DFT results

compound & space group & theory & ε′(633 nm) & Im(ε) at 633 nm \\
\hline
Ba2ZnIn4Al3 & P-4m2 & r2SCAN & 0.88 & 28 \\
ScHf5Fe6 & Immm & r2SCAN & 8.9 & 28 \\
In$_{3}$Pt$_{4}$Sr$_{2}$Sb & #115 & r2SCAN & -12 & 13 \\
Sc4AgAuGa2 & R-3m & r2SCAN & 3.6 & 14 \\
La2In & Cmcm & r2SCAN & -8.2 & 26 \\
AlMgCa$_{2}$ & #123 & r2SCAN & -8.1 & 13 \\
Sn$_{4}$Cu$_{3}$RhSr$_{2}$ & #115 & r2SCAN & -9.1 & 11 \\
HfNi4Ga & F-43m & r2SCAN & 0.99 & 21 \\
Zn$_{3}$YSi & #107 & r2SCAN & 3.6 & 27 \\
GaPt$_{2}$Si$_{2}$ & #194 & r2SCAN & -1.9 & 9.4 \\
Ga$_{3}$ZnSr & #107 & r2SCAN & -4.5 & 24 \\
Pt$_{3}$O$_{4}$ & #223 & r2SCAN & 1.6 & 3.2 \\
Mo$_{3}$Ta & #129 & r2SCAN & -1.2 & 29 \\
Sn$_{7}$ZnBa$_{2}$ & #115 & r2SCAN & -3.2 & 21 \\
HfCuIn & P63mc & r2SCAN & 1.9 & 17 \\
Fe$_{4}$MnNb & #216 & r2SCAN & -0.73 & 34 \\
InFe$_{4}$Hf & #216 & r2SCAN & 0.75 & 25 \\
MoV$_{6}$ & #148 & r2SCAN & 1.9 & 25 \\
InPd$_{2}$S$_{3}$ & #164 & r2SCAN & 5.9 & 12 \\
Th4OsRhTe2 & P2/m & r2SCAN+rVV10 & 6.9 & 14 \\
InY$_{3}$C$_{3}$ & #51 & r2SCAN & 2.9 & 9.7 \\
Y$_{2}$AsSe & #123 & r2SCAN & 3.5 & 2.5 \\
NbNiCu & Immm & r2SCAN & 6.5 & 23 \\
L21 GaNbRu$_{2}$ & - & r2SCAN & 31 & 22 \\